[optB88-vdW] Al7GaAs4Sb4 (No. 8), (100)-plane biaxial strain: +1.5%: orientationally averaged effective hole mass (harmonic average) = 0.182 m_0
[PBE] Sc4N3F3 (C2), -1% uniaxial strain along [100]: orientationally averaged effective hole mass (harmonic average) = 2.732 m_0
[PBE+D3(BJ)] SnZrHfSe6 (No. 156) (remark: doubtful: the gap is so narrow that the bands may be inverted): orientationally averaged effective hole mass (harmonic average) = 0.465 m_0
[GFN1-xTB (tight binding)] W2MoS5Se (Cm), +2% uniaxial strain along [010]: orientationally averaged effective hole mass (harmonic average) = 0.996 m_0
[PBE] ordered Mg0.2Zn0.8Se (No. 160), in the CdZn4Se5 lattice: orientationally averaged effective hole mass (harmonic average) = 0.272 m_0
[PBE] ordered Ge1.5Si1.5N4 (No. 146) (remark: doubtful): orientationally averaged effective hole mass (harmonic average) = 1.512 m_0
[revTPSS] BaPbTi2O6 (I4mm) (remark: doubtful): orientationally averaged effective hole mass (harmonic average) = 0.886 m_0
[LDA] InAl3O6 (R3): orientationally averaged effective hole mass (harmonic average) = 1.969 m_0
[PBEsol] CdZn5S3Se3 (Cm), -1.5% biaxial strain in the (001) plane: orientationally averaged effective hole mass (harmonic average) = 0.324 m_0, energy relative to the unstrained structure = 3.374 meV atom⁻¹, average in-plane stress (σxx + σyy)/2 (tensile > 0) = -1.558 GPa
[PBEsol] YGa5N6 (No. 8): orientationally averaged effective hole mass (harmonic average) = 1.408 m_0
[PBEsol+D3] GaCuCl4 (No. 65), at 2 GPa (remark: doubtful: the gap is so narrow that the bands may be inverted): orientationally averaged effective hole mass (harmonic average) = 1.881 m_0
[PBE] LaBiAl2O6 (Imm2) (remark: doubtful): orientationally averaged effective hole mass (harmonic average) = 2.401 m_0
[PBEsol] γ-tungsten(VI) oxide (remark: doubtful): orientationally averaged effective hole mass (harmonic average) = 1.854 m_0
[PBE] SnPbCs2I6 (No. 83), (001)-plane biaxial strain: -3.6%: orientationally averaged effective hole mass (harmonic average) = 0.107 m_0
[PBEsol] WMoS4, sheet, +1.5% biaxial strain in its plane: orientationally averaged effective hole mass (harmonic average) = 2.569 m_0, energy relative to the unstrained structure = 6.541 meV atom⁻¹, average in-plane stress σ2D (+ tensile, − compressive) = 2.537 N/m
[rev-vdW-DF2] arsenic triiodide (AsI3) (No. 148), -1% [1-100] uniaxial strain (remark: doubtful): orientationally averaged effective hole mass (harmonic average) = 0.841 m_0
[PBEsol] Y2GaBN4 (No. 156): orientationally averaged effective hole mass (harmonic average) = 1.758 m_0
[r2SCAN] InGa3Al2P6 (Pm), +1.5% uniaxial strain along [010]: orientationally averaged effective hole mass (harmonic average) = 0.279 m_0
[PBE] CdSbInS4 (No. 82): orientationally averaged effective hole mass (harmonic average) = 0.658 m_0
[PBEsol] WSnO5 (No. 26), -1% [001] uniaxial strain: orientationally averaged effective hole mass (harmonic average) = 4.349 m_0, energy relative to the unstrained structure = 0.192 meV atom⁻¹, tension-positive uniaxial stress = -0.324 GPa
[MS2] ZrGeO4 (Pmn21), +3% biaxial strain in the (100) plane, other dimensions held: orientationally averaged effective hole mass (harmonic average) = 1.990 m_0, energy relative to the unstrained structure = 26.72 meV atom⁻¹, average in-plane stress (σxx + σyy)/2 (tensile > 0) = 12.04 GPa
[LDA] GeSi2O6 (No. 5), [001] axis strained by +1.6%, remaining dimensions unchanged (remark: doubtful): orientationally averaged effective hole mass (harmonic average) = 3.466 m_0
[LDA] PtSn2S5Se (No. 156): orientationally averaged effective hole mass (harmonic average) = 1.538 m_0
[PBE] lanthanum gallate (LaGaO3) (No. 74) (remark: doubtful): orientationally averaged effective hole mass (harmonic average) = 1.536 m_0
[PBE] SnCSi2O8 (No. 47): orientationally averaged effective hole mass (harmonic average) = 1.626 m_0
[PBE] Hf8O13 (R-3) (remark: doubtful): orientationally averaged effective hole mass (harmonic average) = 0.710 m_0
[r2SCAN] Sn6SrN8 (No. 44): orientationally averaged effective hole mass (harmonic average) = 2.076 m_0
[PBEsol] CdMgSSe (No. 156): orientationally averaged effective hole mass (harmonic average) = 0.482 m_0
[LDA] α-cristobalite germania: orientationally averaged effective hole mass (harmonic average) = 2.383 m_0
[rev-vdW-DF2] ordered GeS0.125Se0.875 (No. 8), ε_biax = +2.4% in the (001) plane, all other strains zero (remark: doubtful): orientationally averaged effective hole mass (harmonic average) = 0.466 m_0
[PBEsol] Mo2W2S7Se (No. 156): orientationally averaged effective hole mass (harmonic average) = 0.833 m_0
[r2SCAN+rVV10] SnGeO2 (P4/nmm), -0.8% biaxial strain in the (001) plane: orientationally averaged effective hole mass (harmonic average) = 0.958 m_0, energy relative to the unstrained structure = 1.558 meV atom⁻¹, average in-plane stress (σxx + σyy)/2 (tensile > 0) = -1.874 GPa